[r²SCAN+D3(BJ)] SrO₂ in Cmcm, ε = +2.25% along [001], all other strain components zero: total (electronic + ionic) dielectric constant = 6.9
[HSE06] Zn₂Ga₂O₅ in R3m, biaxially strained by +3% in the (101̄0) plane: lowest zone-center optical phonon frequency (negative if imaginary) = 57.32 cm^-1